DFT results

α-cristobalite SiO₂(101) surface with 4.9 single silanol groups per nm², band of the bend of OH bonded to Si (mixed with the Si-O stretch of OH bonded to Si; one mode per cell) at the reacting site before the step O-SiH3* + H2O → O-SiH2(OH)* + H2 (earlier: SiH3(NiPr2) binds at O-H and loses NiPr2 as HNiPr2), slab model with a cell area of 1.6 nm² by r2SCAN+rVV10 => relative contribution of the named vibration to the band 61 %
4H-SiC (P63mc), Sc on Si's site next to a vacancy of Si, on the quasi-cubic site of Si and the quasi-cubic site of Si, net spin 2 μB at charge -1 and 3 μB at charge -2, in a metastable form at charge -2 by HSE06 + one-dimensional multiphonon theory (remark: the same atoms are lower as another defect; the spin is unsure; a lower electronic state was found; the pair isn't bound at some charges; the carrier changes its orbital on the way; one vibration describes it poorly; from an extrapolated curve; such values missed their lab check badly, and real capture can be far faster) => electron capture cross-section σ_n at 300 K via direct multiphonon emission, defect charge q = -1 before capture 1.2e-19 cm², electron capture cross-section σ_n at 150 K via direct multiphonon emission, defect charge q = -1 before capture 1.6e-21 cm², electron capture cross-section σ_n at 450 K via direct multiphonon emission, defect charge q = -1 before capture 6.7e-19 cm², nonradiative electron capture coefficient at 300 K, direct multiphonon emission, for a center initially in charge state -1 2.3e-12 cm³/s, activation energy of the electron capture cross-section near 300 K, charge state -1 0.13 eV
a-In-Ga-O (cation ratio In:Ga = 2:1), In atom (bonded to 6 O at 2.09 to 2.25 Å), pristine structure from quench run 6 by LAK on r2SCAN geometries (remark: such values missed their lab check, which had only other elements; a learned potential made the glass) => nuclear quadrupole interaction constant C_Q(¹¹⁵In) -207 MHz
wurtzite ZnO (P63mc), Tc on Zn's site, charge +1, spin 2, about Cs symmetry, nucleus: O with 3 Zn at 1.99 to 2.01 Å and 1 Tc at 2.10 Å, 2.1 Å from the atom with the most spin by PBEsol on HSE06 geometries => ¹⁷O isotropic hyperfine coupling constant -0.30 MHz, ¹⁷O anisotropic hfi parameter (A∥ − a)/2 1.42 MHz, nuclear quadrupole coupling constant of ¹⁷O -0.39 MHz, net unpaired spin inside the atomic Voronoi polyhedron 0.059 electrons
regular Si-O bond near the interface of amorphous-SiO₂-supported orthorhombic Hf₀.₅Zr₀.₅O₂(100), 0.6 Å into the amorphous SiO2 from interface 1, total charge 0, reaction: among the atoms of Si-O + NH3, a step that breaks Hf-O, Hf-O and N-H and forms Hf-O and O-H by HSE06 hybrid DFT (remark: one path at one site in one model; not checked against measurements) => total-energy change from initial to final state 2.46 eV
amorphous In-Zn oxide (In:Zn = 2:1), In atom (bonded to 5 O; 3.69 Å from the defect) at an O vacancy with one H 3.7 Å away (charge -1; as H on metal; the missing O was bonded to 1 In and 2 Zn; the metals nearest to the vacant site are Zn at 1.7 Å, In at 1.8 Å, Zn at 1.8 Å, Zn at 3.0 Å and In at 3.4 Å) by r2SCAN meta-GGA (remark: not checked against measurements; a learned potential made the glass; it may ionize in a larger cell; metals trap two of the electrons, and in HSE06 such forms are almost never as stable as charge +1; without the cell's charged background, about 0.2 eV higher per unit of positive charge; with the core hole its sign may differ) => initial-state In 1s core-level binding energy shift relative to the In average in the defect-free film 0.00 eV, initial-state chemical shift of the In 1s XPS binding energy from the same atom's defect-free value 0.21 eV
initially bare Si₀.₅Ge₀.₅(100)-p(2×2) with buckled dimers after adsorption of 4.9 Cl per nm², removal of one surface atom as GeCl4(g), in-plane supercell area: 1.23 nm2 by HSE06//r2SCAN+rVV10 (remark: not checked against measurements; an upper bound; one random arrangement of the alloy) => ΔE_removal at the most favorable site found, with any ligands drawn from the surface 6.41 eV
gas-phase proton-transfer reaction Rh(CH₂CHCH₂)₃ + PH₃ → Rh(CH₂CHCH₂)₂(PH₂) + CH₃CHCH₂ by transition-state theory with Eckart tunneling on PW6B95-D3(BJ)//ωB97X-D3(BJ) (remark: the same calculation in ωB97M-V missed its lab check on rates) => log10 k_HPL at 100 °C (k in cm³/molecule/s) -19.5, log10 k_HPL at 200 °C (k in cm³/molecule/s) -18.5, log10 k_HPL at 300 °C (k in cm³/molecule/s) -17.7, log10 k_HPL at 400 °C (k in cm³/molecule/s) -17.1